(11-20) CdMgO4Zn2 surface in P3m1, trigonal, 8.3 Å thick by DFT-PBEsol -> specific surface energy 0.95 J m⁻²
InAlNSb in P3m1, (11-20) surface, 7.8 Å film by DFT-PBE (remark: doubtful: it includes the strain energy of another functional's geometry) -> specific surface energy 0.11 J m⁻²
(100) Co3NiO6Pd2 surface in C2/m, monoclinic, 14.2 Å thick by DFT-PBE -> specific surface energy 1.00 J m⁻²
(001) rock-salt HfN surface, 4.5 Å thick by DFT (r2SCAN) (remark: doubtful: it includes the strain energy of another functional's geometry) -> specific surface energy 1.71 J m⁻²
zinc-blende InSb in F-43m, (110) surface, 6.9 Å film by r2SCAN+rVV10 (remark: doubtful: it includes the strain energy of another functional's geometry) -> specific surface energy 0.57 J m⁻²
(100) AgAl3Cu2O6 surface in C2/m, monoclinic, 12.9 Å thick by MACE-MPA-0 (machine-learned potential) -> specific surface energy 2.28 J m⁻²
(11-20) SnTe3Zn surface in R3m, rhombohedral, 8.4 Å thick by DFT-PBEsol -> specific surface energy 0.20 J m⁻²
(11-20) CdHg2Se3 surface in P3m1, trigonal, 8.7 Å thick by Stillinger-Weber (force field) -> specific surface energy 0.61 J m⁻²
(110) AlInN5Sc3 surface in I4mm, tetragonal, 4.5 Å thick by MS2 (remark: doubtful: it includes the strain energy of another functional's geometry) -> specific surface energy 1.14 J m⁻²
(100) CdSb-type AsZn surface, 8.6 Å thick by BLYP+D3 -> specific surface energy 0.83 J m⁻²
(110) SSeSr2 surface in P4/mmm, tetragonal, 6.2 Å thick by PBE+D3(BJ) (remark: doubtful: it includes the strain energy of another functional's geometry) -> specific surface energy 0.53 J m⁻²
(010) AgCu2Ni surface in P2_1/m, monoclinic, 5.3 Å thick by MACE-MPA-0 (machine-learned potential) -> specific surface energy 1.22 J m⁻²